ZrCp(NMe2)3 adsorbed on Ru(0001), with a quarter layer of O in hcp hollows (2×2) (not dissociated, surface concentration 0.99E14 cm-2) was studied in vdW-DF2 (remark: not checked against measurements), where its adsorption energy E_ads (negative = exothermic) equals -1.13 eV.
Within r²SCAN+rVV10//rev-vdW-DF2, Al(CH3CH(CH2)CH3)Cl2 fragment on the aluminum-terminated Al3Ta(110) surface (remark: the same calculation in rev-vdW-DF2 missed its lab check) is found to have an E_ads (negative if bound) of -2.28 eV and a formation energy w.r.t. Al(s) + CH4(g) + HCl(g) + H2(g) of -1.64 eV.
Within ωB97X-D3(BJ), gaseous ScCl3(NH3) (name: amminetrichloroscandium) is found to have a net atomic charge of scandium in the Hirshfeld scheme of 0.51 e, a Hirshfeld charge q(Cl) per atom of -0.27 e and a Hirshfeld ligand charge q(NH₃) of 0.31 e.
The reaction O-[C4H12NSi]* + Ru(EtCp)2 → O-Ru(EtCp)* + [C4H12NSi]EtCp (Ru(EtCp)2 = bis(ethylcyclopentadienyl)ruthenium) at a full inhibitor layer of bis(dimethylamino)dimethylsilane (bound by SiMe2(NMe2)2 + H* → SiC4H12N* + C2H7N; 1.8 per nm²), less one molecule per cell, on amorphous Al2O3 with 7.2 OH per nm² (1.11 nm² cell, gas at 10 Pa) was studied in transition-state theory on ωB97M-V//r²SCAN+rVV10 (remark: not checked against measurements; a higher saddle may lie on the way; from a constrained structure, not a true saddle; one patch of a glass that a learned potential made; the slab has a lower form; with estimated vibrations), where its log10(k/s⁻¹) from the adsorbed state at 250 °C equals -30.3.
Within r²SCAN-D4//ωB97X-D3(BJ), the gas-phase dissociation RhCp(C2H4)2 → Rh(C2H4)2 + Cp (remark: not checked against measurements) is found to have a bond dissociation energy (BDE) at 0 K of 3.45 eV.
Within rev-vdW-DF2, splitting of CH3NH2* into co-products CH3* and NH2* on the (0001) face of cobalt (remark: not checked against measurements) is found to have a reaction energy for separately adsorbed reactants and products of -0.20 eV.
Interstitial Na at the Si core of the basal 30° Shockley partial in SiC (P63mc) (4H polytype, Burgers vector 1/3⟨1-100⟩, line along ⟨11-20⟩, glide plane (0001), core structure: glide set, with its core atoms paired along the line, one defect per 12.3 Å of line) was studied in r2SCAN, where its shortest interatomic distance from Na in the bulk crystal (charge state +1) equals 2.09 Å and its Löwdin atomic charge on Na in the bulk (q = +1) equals 0.82 e.
Within r²SCAN on r²SCAN+rVV10 geometries, a free-standing (101) slab of tetragonal (P42/nmc) HfO2 with 3 cation layers (Miller indices referred to a 3.6 × 3.6 × 5.2 Å cell, 4 H2O adsorbed per 45 Å² surface cell on each side) (remark: not checked against measurements) is found to have an energy of the parent bulk crystal relative to the bulk monoclinic (P21/c) phase of 147.5 meV per cation.
Within r²SCAN+rVV10, the reaction BCl3(g) → BCl2* + Cl* (dissociative adsorption) at the two atoms of one dimer (bare Si and bare Si) on 2×1-reconstructed Si(001) with all other surface sites terminated by Cl (periodic cell with a 2.36 nm² cross section) is found to have a change in the supercell dipole moment along the outward surface normal from the pre-reaction surface to the TS of -0.13 e Å, a q_Hirshfeld(reacting B) at the TS of 0.11 e, a q_Hirshfeld(reacting Cl) at the TS of -0.07 e and a change in the cell's outward dipole (with the products adsorbed, from the surface before the step) of 0.01 e Å.
Within PBE0-D3(BJ)//ωB97X-D3(BJ), the gas-phase dissociation SnMe3Ph → SnMe3 + Ph (remark: not checked against measurements) is found to have a bond dissociation energy (BDE) at 0 K of 3.30 eV.
Within r²SCAN-D4//ωB97X-D3(BJ), the gas-phase dissociative ionization e⁻ + B2(OH)4 → HOBB(OH)2 + OH⁺ + 2 e⁻ (parent molecule: tetrahydroxydiboron) (remark: not checked against measurements) is found to have a 0 K thermochemical limit for the reaction of 19.05 eV.
Within r²SCAN + SOC, Ru5Mg2B4 (Pbam) (r²SCAN geometry, c < a < b setting) is found to have a ballistic-limit conductance per cross-sectional area, current crossing the (111) plane of 0.523 ×10¹⁵ S/m².
A surface O atom (bonded to H and Si; donating an H bond to O; 1.9 Å below the adsorbate-free surface's top heavy atom) beside reacted iPrOH (split into C3H7O (on Si) and H (on O)) on amorphous SiO2 after drying, with 1.4 free OH/nm² and exposed, strained Si centers (coverage 0.69 × 10¹⁴ cm⁻²) was studied in HSE06 ΔSCF on r²SCAN+rVV10 geometries (remark: its lab check passed, but had no case like this; one small patch, and a learned potential made the glass; the surface is metastable, as it has a lower form; other products may be lower), where its binding energy Eb of the oxygen 1s level with respect to the vacuum level of the surface without adsorbates (calibrated to one measured line) equals 537.80 eV and its O 1s binding energy shift relative to the substrate peak equals -0.36 eV.
Within optB88-vdW//rev-vdW-DF2, the reaction Al(N(CH3)2)(CH3)2* → Al(N(CH3)2)(CH3)* + CH3* on Al/Sc-terminated Al3Sc(111) (remark: this method puts whole depositions too far uphill) is found to have a reaction energy for separately adsorbed reactants and products of -0.06 eV.
dissociation of adsorbed SiH3OC(CH3)(CHC(CH3)(O)) into adsorbed SiH2OC(CH3)(CHC(CH3)(O)) and an adsorbed H atom on the (111) surface of Rh was studied in harmonic transition-state theory on r²SCAN+rVV10//rev-vdW-DF2 (remark: the same calculation in rev-vdW-DF2 missed its lab check on barriers; the path may rise further; the barrier may be far too high, as the path may not begin at the reactant's lowest pose; it probably has a faster way to split; only an estimate, as no saddle converged; the slab's lower magnetic state isn't used; a reactant or product has no intact minimum; further bonds break past the saddle), where its reactive sticking coefficient at 300 °C (log10) equals 0.0.
rock salt Al0.67Sc0.33N with Gd on 16.7% of the cation sites (stress-free, one quasi-random Al24Sc16Gd8N48 cell) was studied in r²SCAN+rVV10, where its ECN(N) equals 5.1 and its average bond length of N equals 2.142 Å.
Within HSE06 on r²SCAN geometries, an H atom (neighbours Ga at 1.56 Å (which has 3 O); nearest O at 2.44 and 2.71 Å) at interstitial H (charge -1; as H on metal; nearest metals Ga at 1.6 Å, Ga at 2.5 Å, Ga at 2.5 Å, In at 2.9 Å and Ga at 3.2 Å) in amorphous indium-gallium oxide (1:1 In:Ga) (remark: such values missed their lab check, which had only other elements; a learned potential made the glass; usually not the lowest form at this charge) is found to have an electric quadrupole coupling constant C_Q of the ²H nucleus of 0.077 MHz and an electric-field-gradient (EFG) asymmetry η of 0.02.
Within transition-state theory on r²SCAN+rVV10, the reaction O-[C5H13O2Si]* + MoO2Cl2 → O-MoO2Cl* + [C5H13O2Si]Cl* at a full inhibitor layer of trimethoxy(propyl)silane (bound by Si(nPr)(OMe)3 + H* → SiC5H13O2* + CH4O; 2.3 per nm²), less one molecule per cell, on hydroxylated monoclinic ZrO2 (-111) surface with a bridging OH density of 4.5 nm⁻² (10 Pa gas pressure, 1.33 nm² cell) (remark: not checked against measurements; the product can fall back, so it assumes a further step that takes 1 s; with estimated vibrations) is found to have a log10 of the site-normalized net reaction rate in s⁻¹ at 250 °C, with competing channels neglected of -10.4, a log10 of the site-normalized net reaction rate in s⁻¹ at 400 °C, with competing channels neglected of -8.1 and a log10 of the site-normalized net reaction rate in s⁻¹ at 550 °C, with competing channels neglected of -6.8.
V_O in amorphous Ga-Zn-O (Ga:Zn = 1:5 at. ratio) (structure 6, 150 atoms per cell) was studied in r2SCAN (remark: a learned potential made the glass; not checked against measurements; the RPA puts such levels lower in energy; corrected for the glass's own relaxation), where its energy of the conduction band minimum relative to the (+2/0) transition level, between each charge state's most favourable site equals -0.26 eV.
A Cl atom (bonded to 3 W of the surface; one of 4 alike) of the adsorbed product of the step MoCl3* → MoCl2* + Cl* (earlier: MoCl5 dissociates at its bond to Cl, then the fragment gives Cl to the face) on clean W(110) (coverage 0.88 × 10¹⁴ cm⁻²) was studied in RPBE ΔSCF on r²SCAN+rVV10 geometries (remark: not checked against measurements; one Cl had left the Mo atom beforehand, which the equation doesn't show; the product may have lower forms), where its BE(Cl 2p3/2) + Φ(adsorbate-free surface) − BE(Cl 2p3/2, Cl bonded to H in HCl gas) equals -3.22 eV.
the electron-attachment-induced fragmentation of vapor-phase SnH3(CF3) into SnH2(CF3)⁻ and neutral H was studied in PBE0-D3(BJ)//ωB97X-D3(BJ) (remark: not checked against measurements), where its 0 K thermochemical limit for the reaction equals 0.58 eV.
IrF6(g) + 3 CH3CH2OH(g) → Ir(s) + 3 CH3CHO(g) + 6 HF(g) was studied in r²SCAN+rVV10//rev-vdW-DF2 (remark: this method missed its lab check, putting depositions too far uphill), where its reaction energy from total electronic energies equals -2.82 eV, its ΔG_rxn (200 °C, each gas at 1 bar) equals -6.75 eV, its ΔG_rxn (300 °C, each gas at 1 bar) equals -7.48 eV and its ΔG_rxn (400 °C, each gas at 1 bar) equals -8.21 eV.
One H2 molecule in BPSG dielectric containing three boron and two phosphorus atoms per 14 silicon atoms (represented by Si28B6P4O75) (TS at the diffusion bottleneck of one supercell, ring containing 4 Si, 1 B, 2 P and 7 O, centred 1.96 Å from the nearest atom of the undistorted network, closest approach H···O 2.35 Å) was studied in r²SCAN+rVV10 (remark: the glass is a bond-switching model), where its overall charge on the molecule by Bader partitioning equals 0.01 e, its bond length of the molecule equals 0.737 Å, its maximum displacement d_max of any glass atom equals 0.46 Å and its glass strain energy equals 0.23 eV.
W solute at the coincidence interface between Ru(0001) and Ti(0001) (areal solute density 1/1.01 nm⁻², commensurate 16:13 surface cells, θ = 13.9°, ε(Ti) = 2.2%, 2.2%) was studied in RPBE (remark: the same calculation in r2SCAN missed its lab check; an idealized interface, with no sites tried inside the Ti; the conductor would break within itself first), where its change in Griffith work of interfacial separation per solute atom (Rice-Wang, negative if embrittling), solute on the titanium fracture surface equals 2.65 eV.
Within HSE06 ΔSCF on r²SCAN geometries, an In atom (with a share of the trapped electrons; neighbours O at 2.14, 2.23, 2.23 and 2.54 Å; nearest metal Ga at 2.80 Å; 1.75 Å from the defect) at an O vacancy holding one H (charge -1; as H on metal; the missing O was bonded to 2 In and 1 Ga; nearest metals Ga at 1.5 Å, In at 1.7 Å, In at 2.3 Å, Ga at 3.8 Å and In at 3.9 Å) in amorphous oxide with a metal composition of In:Ga:Zn = 2:1:1 (remark: not checked against measurements; a learned potential made the glass; metals trap two of the electrons, and in HSE06 such forms are almost never as stable as charge +1; without the cell's charged background, about 0.2 eV higher per unit of positive charge) is found to have a ΔEB(In 3d) with respect to the pristine-film In average of -0.23 eV.
An O atom (bonded to 2 In and 2 Ga; to 1 In and 2 Ga without the defect; 2.90 Å from the defect) at interstitial H (charge -1; as H on metal; nearest metals Ga at 1.6 Å, Zn at 2.3 Å, Zn at 2.5 Å, In at 3.1 Å and Ga at 3.1 Å) in amorphous InGaZnO4 (cooled at 270 K/ps) was studied in r2SCAN (remark: not checked against measurements; a learned potential made the glass; usually not the lowest form at this charge; without the cell's charged background, about 0.2 eV higher per unit of positive charge; with the core hole its sign may differ), where its initial-state oxygen 1s core-electron binding energy minus its mean value in the film without defects equals 0.68 eV and its initial-state O 1s core-level binding energy shift relative to the same atom in the defect-free structure equals -0.24 eV.
wurtzite AlN with Mg on 4.17% of the cation sites and O on 4.17% of the anion sites (no applied stress, one quasirandom Al46Mg2N46O2 supercell, single-domain homogeneous reversal by way of the h-BN-type structure) was studied in r²SCAN+rVV10 (remark: not checked against measurements), where its ferroelectric switching barrier equals 200.7 meV per formula unit and its E_reversed − E_initial (dopants fixed in place) equals -0.1 meV per formula unit.
Within BEEF-vdW on rescaled rev-vdW-DF2 geometries, O substituting for one Co atom at a depth of 0.2 Å in Al/Co-terminated CoAl(110) (relaxed O position: off-site) (remark: the same calculation in rev-vdW-DF2 missed its lab check on pure metals; metastable, as the impurity lies lower away from the site) is found to have a substitution energy E_sub with μ_O = E(H2O) − E(H2) in the gas phase and μ_Co from FM bulk Co of -0.07 eV and a seg. energy (ref. like site at depth 4.1 Å, negative favors this site) of -2.04 eV.
an isolated pair of neutral Ga and Re atoms (lowest electronic state found, head-on collision, by centre-of-mass energy) was studied in scalar-relativistic Hartree-Fock (remark: not checked against measurements), where its minimum internuclear distance at a collision energy of 300 eV equals 0.886 Å, its minimum internuclear distance at a collision energy of 1000 eV equals 0.662 Å and its minimum internuclear distance at a collision energy of 3000 eV equals 0.4874 Å.
Within ωB97M-V//ωB97X-D3(BJ), gaseous VO2 (name: vanadium dioxide) (remark: unsure, as CCSD(T) disagrees; the double hybrid and the other functionals disagree) is found to have an IE_ad of 8.77 eV.
Within optB88-vdW//rev-vdW-DF2, CH3CCHC(CH3)O on the (110) surface of molybdenum (remark: the same calculation in rev-vdW-DF2 missed its lab check) is found to have a formation energy E_f with respect to gaseous CH4, H2O and H2 of 2.31 eV.
gaseous W(CO)4(OH2) (name: aquatetracarbonyltungsten) was studied in ωB97X-D3(BJ), where its net atomic charge of tungsten in the Hirshfeld scheme equals 0.13 e, its lowest net charge of one carbonyl ligand from Hirshfeld population analysis equals -0.14 e, its highest q_Hirshfeld among the carbonyl ligands equals -0.08 e and its Hirshfeld charge on the aqua ligand equals 0.30 e.